GGA-PBEsol run on Ru-site Ag in the Σ5 (310)/[001] symmetric tilt GB of RuAl with the CsCl structure, areal solute density 1.18 atoms/nm² (remark: not checked against measurements; the solute's site lies off the boundary plane) finished: ΔE_seg, most stable site, referenced to the like site in bulk RuAl (negative for binding) = -0.02 eV